At the r²SCAN level, Ni2CuGa (I4/mmm) shows a lowest zone-center optical phonon frequency (negative if imaginary) of 191.5 cm⁻¹. According to PET-OMAD-S (machine-learned potential), NbTiMo2 (F-43m) has a lowest zone-center optical phonon frequency (negative if imaginary) of 183.3 cm⁻¹. According to HSEsol, TiV3 (P4/nmm) has a D(E) averaged from about 0.2 eV below to about 0.2 eV above E_F of 1.209 states/eV per atom. According to GGA-PBEsol, LaW2Ge2C (P4/mmm) has a cell volume per atom of 17 A^3/atom. According to r²SCAN, BaPdLi2 (R-3m) (at the lattice parameters of BaPdAg2) (remark: without LO-TO splitting) has a highest-frequency Γ mode without LO–TO splitting of 347 cm⁻¹. According to r2SCAN+rVV10, HfW3C2As2 (P3m1) has a D(E) averaged from about 0.2 eV below to about 0.2 eV above E_F of 0.437 states/eV per atom. At the r²SCAN level, ilmenite-type MgMnO3 (remark: not the ground state) shows a lowest zone-center optical phonon frequency (negative if imaginary) of 256.0 cm⁻¹. At the PET-MAD-S 1.6 (machine-learned potential) level, CaZnO2 (P-4m2) shows a cell volume per atom of 13 A^3/atom. At the GGA-PBEsol level, Lu2Ge2O7 (lutetium pyrogermanate) (C2/m) shows a Voigt–Reuss–Hill shear modulus of 51.67 GPa, a polycrystalline Young's modulus (Hill) of 137.7 GPa, a Poisson's ratio (Voigt–Reuss–Hill average) of 0.333, a longitudinal wave velocity of the polycrystalline aggregate of 5.513 km s⁻¹, a S-wave velocity of the polycrystalline material of 2.762 km s⁻¹ and a Θ_D (elastic) of 387.1 K. At the r2SCAN+SOC level, CsK2TlCl4 (P2/m) (biaxial ε_∥ = +2.4%, (001) plane) shows a strain energy of 2.381 meV per atom and a half-trace of the in-plane stress tensor (compression negative) of 0.454 GPa. At the r2SCAN+rVV10 level, TiTaPtAl5 (Pmm2) shows a cell volume per atom of 15 A^3/atom. According to r2SCAN0, Sn2GeSi (P-4m2) (pressure: 4 GPa) has a calculated band gap of 1.4 eV. According to PET-MAD-S 1.6+D3(BJ) (machine-learned potential), LiTaRuPb (F-43m) has a lowest zone-center optical phonon frequency (negative if imaginary) of 139.2 cm⁻¹, a lattice thermal conductivity (κ_xx + κ_yy + κ_zz)/3 at 300 K of 7.680 W/m·K and a κ_l,avg (300 K, no isotope scattering) of 7.716 W/m·K. At the MACE-MPA-0 (machine-learned potential) level, 27R-silicon carbide (+3% [1-100] uniaxial strain, lateral dimensions fixed) shows a strain energy of 13.28 meV per atom and a stress along the uniaxial loading direction (positive for tension) of 13.26 GPa. According to r²SCAN, Ca2VAsO7 (Cm) (uniaxial [100] strain of +0.5%) has a lowest zone-center optical phonon frequency (negative if imaginary) of 109.0 cm⁻¹, an average ε_∞ of 3.156 and a n_∞ (orientational average) of 1.776. At the r²SCAN level, Al5P4Sb (R3m) (remark: without LO-TO splitting) shows a highest-frequency Γ mode without LO–TO splitting of 467 cm⁻¹. At the GGA-PBEsol level, K2TaNbO6 (Imm2) (biaxial ε_∥ = +1%, (010) plane) shows a calculated band gap of 2.1 eV. Experiment gives unstrained KTa0.5Nb0.5O3 (alloy) a band gap of 3.6 eV. At the WC level, CaTi2O5 (Pmmn) shows a formation enthalpy of -3.4 eV per atom. At the r²SCAN level, gamma-H2CdO2 (biaxial ε_∥ = +3%, (001) plane) (remark: doubtful: two programs disagree under PBEsol) shows a maximum distance from Cd to its first-shell neighbors of 2.425 Å. According to r²SCAN, TiAg (Pmma) (-1.2% biaxial strain in the (010) plane) has a D(E) averaged from about 0.2 eV below to about 0.2 eV above E_F of 0.752 states/eV per atom, a ⟨v_F⟩ of 3.855 10⁵ m/s, a spin polarisation near the Fermi level of -4.46 %, a largest single-site spin moment (m_max) of 1.117 μB, a strain energy of 2.223 meV per atom and a half-trace of the in-plane stress tensor (compression negative) of -1.896 GPa. According to AM05, Cd3Hg2S4Te (R3m) (remark: without LO-TO splitting) has a highest-frequency Γ mode without LO–TO splitting of 288 cm⁻¹. At the r²SCAN level, Y2Ni3P4 (P-4m2) shows a D(E) averaged from about 0.2 eV below to about 0.2 eV above E_F of 0.299 states/eV per atom. At the HSE06+BSE level, Ba2LuPO6 (Fm-3m) shows a refractive index at 589 nm including excitonic effects of 2.114. At the HSE level, chalcopyrite cadmium germanium phosphide (I-42d) shows a lattice parameter a of 5.762 Å, a unit-cell parameter c of 10.84 Å, a ρ of 4.558 g/cm^3, an average nearest-neighbour interatomic distance of 2.394 Å, a shortest Cd–neighbor distance in the first coordination shell of 2.567 Å and a maximum distance from Cd to its first-shell neighbors of 2.567 Å. As measured, it has a = 5.743, c = 10.774 Å (tetragonal) and a density of 4.48 g/cm³ (chalcopyrite).